According to DD-PBE0 on HSE06 geometries, the C_i–Ti_Si center in 4H-SiC (4H polytype, charge -1, spin 1/2, on the quasi-cubic site of Si, about Cs symmetry, nucleus: Si with 4 C at 1.85 to 1.90 Å, 2.89 Å from the atom with the most spin, mean of 2 alike) has a net spin on the atom (in its Voronoi cell) of 0.004 electrons. According to HSE06-D3(BJ)//r2SCAN+rVV10 with a ωB97M-V cluster correction, the etch step (*O)3Si(OH) + H2O(g) + H2O(g) → (*O)2Si(OH)2 + *OH + H2O(g) (H2O breaking the Si-O back bond, with a second H2O as the proton's relay) on α-quartz SiO2 (10-10) slab, vicinal silanol coverage 7.6 nm⁻² (1.31 nm² cell) (remark: r2SCAN+rVV10 missed its lab check on barriers; a better way to the gas may need less; a lower path may exist) has an overall barrier (largest rise from any state to a later one, desorption included) of 3.09 eV. At the r2SCAN meta-GGA level, Si on C's site near the interface of SiO2 on 4H-SiC(1-100) (5.6 Å into the 4H-SiC from interface 2, at a site bonded to 4 Si) (remark: one site in one model; one charge is only metastable; the same calculation in HSE06 missed its lab check) shows a transition level above valence band of 4H-SiC (+2/+1) of -0.25 eV. At the r2SCAN meta-GGA level, an In atom (bonded to 5 O; to 6 O without the defect; 2.67 Å from the defect) at an O vacancy (charge +2; the missing O was bonded to 2 In and 2 Zn; nearest metals Zn at 2.3 Å, Zn at 2.4 Å, In at 2.4 Å, In at 2.7 Å and Zn at 2.9 Å) in amorphous InZnO_x (In/Zn = 1/5) (remark: such values missed their lab check, which had only other elements; a learned potential made the glass) shows a quadrupole coupling C_Q of ¹¹⁵In of 271 MHz and a field-gradient asymmetry η of 0.52. At the harmonic transition-state theory on rev-vdW-DF2 level, the reaction Al(MeCp)I* → AlI* + (MeCp)* on Al-terminated D023-ZrAl3(110) (remark: this method missed its lab check on barriers) shows a log10 of the forward rate constant in s⁻¹ (200 °C) of 7.8, a log10 of the forward rate constant in s⁻¹ (300 °C) of 8.6, a log10 of the forward rate constant in s⁻¹ (400 °C) of 9.2 and a log10 of the backward rate constant in s⁻¹ (300 °C, per site at unit coverages) of 10.6. According to G0W0@ωB97X-D3(BJ)//ωB97X-D3(BJ), gaseous In(NMe2) (name: (dimethylamido)indium) (remark: not checked against measurements) has a binding energy of occupied level 8 (counted from the highest, with levels of like energy grouped) of 15.5 eV, a binding energy of occupied level 9 (counted from the highest, with levels of like energy grouped) of 19.4 eV, a binding energy of occupied level 10 (counted from the highest, with levels of like energy grouped) of 22.5 eV, a binding energy of occupied level 11 (counted from the highest, with levels of like energy grouped) of 23.9 eV and a binding energy of occupied level 12 (counted from the highest, with levels of like energy grouped) of 26.8 eV. At the HSE06-D3(BJ)//r2SCAN+rVV10 level, the reaction In(CH3)3(g) → In(CH3)2* + CH3* (dissociative adsorption; In(CH3)2 goes to the Si rest atom and CH3 to the Si adatom) at an adatom and the nearest rest atom (bare Si and bare Si) on clean silicon (111) surface with a 2×2 array of adatoms (1.54 nm² cell) (remark: not checked against measurements) shows an adsorption energy before reaction (negative if bound) of -1.27 eV and a reaction energy (from the separated reactants to the product) of -3.11 eV. According to HSE06 ΔSCF on r2SCAN+rVV10 geometries, a C atom (in C4H10AlO; bonded to H, O and 2 C) of reacted AlMe2(OiPr) (split into C4H10AlClO (with Cl from the slab, with no bond to the surface) and CH3 (on Ge)) on dimerized (100) surface of Si0.5Ge0.5 with (2×1) periodicity and one chlorine atom adsorbed on each dimer atom (coverage 0.82 per nm²) (remark: its lab check passed, but had no case like this; one random arrangement of the alloy; other products may be lower) has a core-level C 1s binding energy (from the vacuum level of the adsorbate-free surface, calibrated to one measured line) of 291.27 eV. At the r2SCAN molecular dynamics level, the recoil ejection of In from the surface of pristine In0.5Ga0.5As(110) (kick 25° from the outward normal at a random open azimuth to the In atom, which has 3 In-As bonds to the surface and lies 0.71 Å below the highest atom, 1.46 nm² cell at 0 K, one trajectory after a recoil of 6.46 eV) shows a kinetic energy of the In along the normal (at 160.41 fs) of 1.56 eV, a kinetic energy of the In along the normal (at 194.37 fs) of 1.18 eV, a kinetic energy of the In along the normal (at 231.06 fs) of 0.93 eV and a kinetic energy of the In along the normal (at 269.48 fs) of 0.82 eV. According to RPBE on r2SCAN geometries, the Sb primary knock-on atom (PKA) in GaSb (F-43m) (bonded to 4 Ga, 144-atom cell at 0 K, kicked along [-0.08 -1 -0.75], 33° from pointing at a bonded neighbour, on a line that passes 0.7 Å from the Sb atom 4.3 Å ahead, one trajectory after a recoil of 17.2 eV) (remark: not checked against measurements) has an energy stored in the relaxed damage of 2.81 eV. At the dielectric-dependent r2SCAN hybrid on r2SCAN geometries level, Sb on As's site at the perfect screw dislocation in GaAs (F-43m) (Burgers vector 1/2⟨110⟩, line along ⟨110⟩, core structure: glide set, reconstructed with a double period, one defect per 16.0 Å of line) (remark: the same calculation in r2SCAN missed its lab check in Si) shows a binding energy to the dislocation (positive if they attract, charge 0) of 0.36 eV. According to r2SCAN+rVV10, the ligand transfer F* + HCOOH → HCOO* + HF, which hands HCOO to a top Zn atom (originally bonded to 5 F) on ZnF2 (110) (1.65 nm² cell) (remark: not checked against measurements; the product has a lower form) has a reaction energy (from the separated reactants to the separated products) of -0.19 eV and a desorption energy of the gaseous product of 0.73 eV. According to DFT-LDA, Hf0.5Zr0.5O2 (polar orthorhombic, Pca2_1) co-doped with Al on 6.25% and Gd on 6.25% of cation sites, with charge-compensating vacancies on 3.12% of the O sublattice (stress-free, one quasi-random Hf14Zr14Al2Gd2O62 cell, lowest unconstrained path found for polarization reversal in 32 formula units) (remark: not checked against measurements) has a switching barrier of 41.7 meV per formula unit. At the HSE06 on r2SCAN+rVV10 geometries level, Pca2₁ Hf0.5Zr0.5O2 with La on 6.25% and Ta on 6.25% of the cation sites ((001) film at 0% biaxial strain, one quasi-random Hf14Zr14La2Ta2O64 cell, lowest unconstrained path found for polarization reversal in 32 formula units) (remark: not checked against measurements; its saddle is one of uniform reversal) shows a switching barrier of 32.2 meV per formula unit. According to r2SCAN+rVV10//rev-vdW-DF2, solid Pt(C9H5F5NO)2 (C9H5F5NO has SMILES [O-]C(=Cc1ccccn1)C(F)(F)C(F)(F)F) (molecular crystal, space group P21/c, 2 formula units per primitive cell, hypothetical packing copied from the Pd analogue) (remark: the same calculation in rev-vdW-DF2 missed its lab check on differences between like compounds; melting and decomposition are ignored) has a log10 of the vapor pressure in Pa (25 °C) of -11.0, a log10 of the vapor pressure in Pa (150 °C) of -2.1, a log10 of the vapor pressure in Pa (200 °C) of 0.1, a log10 of the vapor pressure in Pa (250 °C) of 1.9 and a sublimation temperature at a vapor pressure of 1 Torr of 531 K. At the HSE06 hybrid DFT level, Mn on Ge's site in diamond-cubic Ge (Fd-3m) (at the measured lattice, charge -1, spin 2, about Cs symmetry, nucleus: Ge with 4 Ge at 2.43 to 2.46 Å, 4.01 Å from the atom with the most spin, mean of 2 alike) (remark: the isotropic part lacks core polarization) shows an isotropic ⁷³Ge hyperfine coupling a of -3.93 MHz and an axial ⁷³Ge hyperfine coupling b (A∥ = a + 2b) of -0.14 MHz. At the DD-r2SCAN level, B on Si's site in Si2N2O (Cmc21) (net spin 2 μB at charge +1 and 1 μB at charge 0) shows a transition level above valence band (+1/0) of 1.14 eV and a transition level below conduction band (+1/0) of 6.90 eV. At the RPBE level, Cl migration along the Σ5 (210)[001] symmetric tilt grain boundary in fcc Ag (remark: the same calculation in r2SCAN missed its lab check; may depend on the cell's width) shows an activation energy in the easiest direction minus the bulk's of -0.46 eV and an activation energy in the easiest direction minus the bulk's, plus the segregation energy of -1.05 eV. According to ωB97M-V//ωB97X-D3(BJ), the gas-phase ion-pair formation e⁻ + Fe(C2Me2)(CO)4 → Fe(CO)4⁻ + MeC≡CMe⁺ + e⁻ (C2Me2: 2-butyne) (remark: not checked against measurements; the double hybrid and the other functionals disagree) has a thermochemical threshold energy at 0 K of 8.29 eV. According to LAK on r2SCAN geometries, a Zn atom (bonded to 5 O; 3.70 Å from the defect) at interstitial H (charge +1; as a hydroxyl; nearest metals Ga at 2.6 Å, Ga at 2.6 Å, In at 2.7 Å, Zn at 2.8 Å and Ga at 2.8 Å) in amorphous multicomponent oxide with In, Ga and Zn cations in a mole ratio of 2:3:1 (remark: such values missed their lab check; a learned potential made the glass; includes a lasting rearrangement of the glass) has a quadrupole coupling C_Q of ⁶⁷Zn of 18.9 MHz. At the ωB97X-D3(BJ) level, gaseous Cr(CO)4(NH3) (name: amminetetracarbonylchromium) shows a largest C-Cr-N angle of 160 degrees. According to r2SCAN meta-GGA, the bound Cl–vacancy pair, with the vacancy on the C site, in NbC (Fm-3m) (Cl next to 6 Nb and 12 C) has a vibrational energy ħω of Cl in the fixed host (lowest of three modes) of 38 meV, a vibrational energy ħω of Cl in the fixed host (middle of three modes) of 38 meV and a vibrational energy ħω of Cl in the fixed host (highest of three modes) of 38 meV. At the RPBE ΔSCF on r2SCAN+rVV10 geometries level, a surface Ti atom (bonded to 8 Si, and to Br and Ti of the adsorbate; level with the adsorbate-free surface's top heavy atom; one of 2 alike) beside intact adsorbed TiBr4 on clean (001)-oriented C54 TiSi2 surface (coverage 0.64 per nm²) (remark: its lab check passed, but had no case like this; the thin slab distorts; the surface is metastable, as it has a lower form; partly dissociated, with a bond stretched by over 18%) shows a core-level Ti 2p3/2 binding-energy shift (relative to the substrate's own line) of 0.55 eV. At the r2SCAN+rVV10 level, the reaction Si-O + CH3OH → Si-OCH3 + H-O of one molecule with one Si-O bond in a-HfSiO4 (at one 1.59 Å bond picked for a low product, with the attacked Si bonded to 4 O, and the leaving O to 1 Si and 1 Hf at an angle of 103° to the bond, in the product) (remark: a learned potential made the glass; other bonds change too) shows a distance from the attacked Si to the leaving O of 3.59 Å, a distance from the attacked Si to the molecule's O of 1.63 Å, a distance from the molecule's O to the transferred H of 2.59 Å and a distance from the leaving O to the transferred H of 0.97 Å. At the r2SCAN+rVV10 level, the reaction O-H* + SiH2Cl2 → O-SiH2Cl* + HCl (first ligand exchange) on a-InGaZnO4 slab with a surface OH concentration of 6.9 per nm² (1.16 nm² cell) (remark: one patch of a glass that a learned potential made) shows a change in the cell's outward dipole (after the step, with any gaseous product gone, from the surface before the step) of -0.09 e Å. According to r2SCAN meta-GGA, W segregant at the N-terminated Cu(111)/TiN(111) coincidence interface (substituting for Cu 0.3 Å from the interface plane, one solute atom per 0.66 nm², matched at 4:3 surface cells, rotated by 30°, TiN strained by -2.4% and -2.4%) (remark: not checked against measurements; an idealized interface, with no sites tried inside the TiN; the two sides sheared, so it depends on the coverage) has a segregation energy from a substitutional site in bulk Cu (negative if bound) of -1.69 eV. At the r2SCAN-D4//rev-vdW-DF2 level, solid Cr(py)(CO)3 (molecular crystal, space group P21/c, 4 formula units per primitive cell) (remark: the same calculation in rev-vdW-DF2 missed its lab check on differences between like compounds; melting and decomposition are ignored; this method overstates metal-organics' vapor pressures, on average over tenfold) shows a log10 of the vapor pressure in Pa (25 °C) of -0.5, a log10 of the vapor pressure in Pa (75 °C) of 1.8, a log10 of the vapor pressure in Pa (125 °C) of 3.6 and a sublimation temperature at a vapor pressure of 1 Torr of 356 K. At the LAK on r2SCAN geometries level, an O atom (bonded to 3 Ga; 3.78 Å from the defect) at an O vacancy holding two H (charge +2; as one H on metal and a hydroxyl; the missing O was bonded to 3 In and 1 Ga; nearest metals In at 2.0 Å, In at 2.2 Å, Ga at 2.4 Å, In at 2.8 Å and In at 3.8 Å) in amorphous In-Ga oxide (In:Ga = 1:1) (remark: such values missed their lab check; a learned potential made the glass) shows a quadrupole coupling C_Q of ¹⁷O of 4.93 MHz. At the GGA-PBEsol level, a single cobalt adatom on Ta(110) whose surface layer is a quarter Cr (remark: the same calculation in r2SCAN+rVV10 missed its lab check on metal adatoms; functionals disagree on its spin; the added element's arrangement is assumed) shows an adsorption energy from the free atom (negative if bound) of -5.708 eV. According to r2SCAN+rVV10, the reaction 1/2 S2(g) → S(surface) on S/Mo(211) with 16.5 S atoms nm⁻² adsorbed on the originally clean surface (0.97 nm² cell) (remark: this method missed its lab check; a rebuilt layer, which a real surface needn't reach; r2SCAN+rVV10's magnetism here may be an artefact) has a mean reaction energy (from zero up to this coverage) of -2.58 eV and a mean reaction energy (from 12.4 per nm² up to this coverage) of -1.50 eV. According to LAK on r2SCAN geometries, a Ga atom (bonded to 5 O; 3.37 Å from the defect) at interstitial H (charge -1; as H on metal; nearest metals Zn at 1.6 Å, Ga at 1.7 Å, Ga at 3.1 Å, Zn at 3.2 Å and Zn at 3.4 Å) in amorphous GaZnO_x (Ga/Zn = 1/5) (remark: such values missed their lab check; a learned potential made the glass; usually not the lowest form at this charge) has a quadrupole coupling C_Q of ⁷¹Ga of -14.2 MHz. According to binary-encounter-Bethe (BEB) theory on G0W0 levels//ωB97X-D3(BJ), gaseous RuMe3 (name: trimethylruthenium) (remark: not checked against measurements) has an electron-impact ionization rate coefficient (Maxwellian electrons, kT = 2 eV) of 1e-15 m³/s, an electron-impact ionization rate coefficient (Maxwellian electrons, kT = 3 eV) of 6.3e-15 m³/s, an electron-impact ionization rate coefficient (Maxwellian electrons, kT = 5 eV) of 3.3e-14 m³/s and an electron-impact ionization rate coefficient (Maxwellian electrons, kT = 10 eV) of 1.5e-13 m³/s.